Computed values

formula	symmetry	theory	remark	formation energy [eV/atom]
Na3Ca2TaO6 (sodium calcium tantalum oxide)	Fddd	DFT-HSE06	-	-2.59
Y3C	Immm	DFT-r2SCAN	-	-0.29
Sc3ZnAl3Ge2 (scandium zinc aluminum germanide)	P-62m	DFT (LDA)	doubtful: it includes the strain energy of another functional's geometry	-0.63
IrPtSi (iridium platinum silicide)	F-43m	OFR2	doubtful: it includes the strain energy of another functional's geometry	-0.67
Ta3Se4 (tantalum selenide)	P6_3/m	BLYP	doubtful: it includes the strain energy of another functional's geometry	-0.61
As3 K4 P1 Si2	Cm	MACE-MPA-0+D3(BJ) (machine-learned potential)	-	-0.48
NaAg2TlSe2 (sodium silver thallium selenide)	P-3m1	DFT-HSE06	-	-0.50
Ge1 Rh2 Si1 Sr1	P4/nmm	DFT-r2SCAN	-	-0.83
As3 Ga4 In2 Sb3	P31m	DFT-r2SCAN	-	-0.31
MgAl2B6	P6/mmm	DFT-PBEsol	-	-0.14
MgScPd4Ga2	R-3m	optPBE-vdW	doubtful: it includes the strain energy of another functional's geometry	-0.76
Al2 As5 B1 Ga2	R3m	r2SCAN+rVV10	-	-0.31
Mg2YPd	Cmcm	mBEEF	doubtful: it includes the strain energy of another functional's geometry	-0.62
Li2AgAsSe3S	Cm	DFT-HSE06	-	-0.62
TiSiC2	P-4m2	DFT-r2SCAN	-	-0.27
Ta-Sn-Au compound Ta12SnAu3	Fm-3	DFT-r2SCAN	-	-0.06